DFT results

PET-OMat-S (machine-learned potential) predicts that the neutral V(Zn) defect in MnAgZn (P4/nmm) (24-atom cell, from the pure elements) has a ΔE_f of 1.34 eV.

r2SCAN+SOC predicts that the neutral V(Pt) defect (12-fold site) in Ba₂CaPt₇B₂ (C2/m) (36-atom cell, from the pure elements) (remark: doubtful: it includes the strain energy of another functional's geometry) has a ΔE_f of 1.58 eV.

PBEsol predicts that the neutral V(As) defect (site 2 of 2) in TaNb₃As₂P₂ (C2) (32-atom cell, from the pure elements) has a ΔE_f of 4.12 eV.

r2SCAN+rVV10 gives the neutral Na(Sr) defect in Na₂SrPbCl₆ (R3) (40-atom cell, from the pure elements) (remark: doubtful: it includes the strain energy of another functional's geometry) a ΔE_f of 4.91 eV.

HSE06 gives the neutral Alᵢ defect in In₄GaAlAs₆ (Pm) (24-atom cell, from the pure elements) (remark: doubtful: it includes the strain energy of another functional's geometry) a ΔE_f of 2.53 eV.

PET-OMat-S (machine-learned potential) predicts that the neutral Hf(Ti) defect (site 1 of 2) in HfTi₂GeO₈ (Pm) (24-atom cell, from the pure elements) has a ΔE_f of -1.21 eV.

r²SCAN predicts that the neutral Te(Se) defect (next to 3 Sb) in a sheet of BiSbTe₂Se (20-atom cell, from the pure elements) has a ΔE_f of 0.13 eV.

r2SCAN+D3(BJ)-ATM predicts that a neutral As vacancy in monazite-type LaAsO4 (P21/c) (24-atom cell, from the pure elements) (remark: doubtful: it includes the strain energy of another functional's geometry) has a ΔE_f of 8.07 eV.

rev-vdW-DF2 predicts that the neutral Hᵢ defect in CdHg₅Te₆ (P1) (24-atom cell, from the pure elements) (remark: doubtful: it includes the strain energy of another functional's geometry) has a ΔE_f of 1.45 eV.

PET-OMat-S (machine-learned potential) gives a neutral Ge-on-Si antisite (next to 3 Ge, 2 Si, 2 V and 3 W) in VWGeSi3 (Amm2) (36-atom cell, from the pure elements) a ΔE_f of 0.63 eV.

r²SCAN gives the neutral Asᵢ defect in GaAl₅As₆ (P2) (24-atom cell, from the pure elements) a ΔE_f of 3.89 eV.

PBEsol gives a neutral Ge vacancy (site 4 of 5) in Ge5Se2Te3 (Cm) (30-atom cell, from the pure elements) a ΔE_f of 0.64 eV.